First-principles data

2H-moly disulfide, S-site vacancy next to interstitial H
functional: HSE06 hybrid DFT
E_bind (positive means attraction) for p-type limit, EF = Ev: 1.23 eV
E_bind (positive means attraction) for EF = Ev + Eg/2: 1.86 eV
E_bind (positive means attraction) for n-type limit, EF = Ec: 1.88 eV
E_bind (positive means attraction) for neutral defects: 2.04 eV